Simulation summary

V3NbRu2 (space group P4/mmm, no. 123) | LDA | density of states within about 0.2 eV of the Fermi level: 1.085 states/eV per atom
Pb2IrBiO6 (space group R-3, no. 148) | r²SCAN | density of states within about 0.2 eV of the Fermi level: 0.515 states/eV per atom | shear modulus (Hill average): 44.96 GPa | Young's modulus (Hill average): 119.8 GPa | Poisson's ratio (Hill average): 0.332 | longitudinal speed of sound in a polycrystal: 4.133 km/s | transverse speed of sound in a polycrystal: 2.074 km/s
V2W2CN (space group I-4m2), on the lattice of Ti2W2CN | TPSS | density of states within about 0.2 eV of the Fermi level: 0.688 states/eV per atom
ScZr3Sn2 (space group P-4m2) | revTPSS | density of states within about 0.2 eV of the Fermi level: 0.893 states/eV per atom
Zr2MoPd (space group P4/mmm, no. 123), same cell size and shape as Ta2MoPd | MS2 | density of states within about 0.2 eV of the Fermi level: 0.574 states/eV per atom | mean Fermi velocity: 3.648 10⁵ m/s
Mn4TlAl (space group Cmmm, no. 65) | vdW-DF3-opt2 | density of states within about 0.2 eV of the Fermi level: 0.994 states/eV per atom
NbWMo2 (space group P4/mmm) | r2SCAN+rVV10 | density of states within about 0.2 eV of the Fermi level: 0.445 states/eV per atom | mean Fermi velocity: 7.633 10⁵ m/s
ordered SrNiRuSi1.5Ge0.5 (space group C2, no. 5), under biaxial strain of -0.75% in the (001) plane | HSE12s+SOC | density of states within about 0.2 eV of the Fermi level: 0.241 states/eV per atom | energy relative to the unstrained cell: 1.208 meV/atom | mean in-plane stress, positive in tension: -1.536 GPa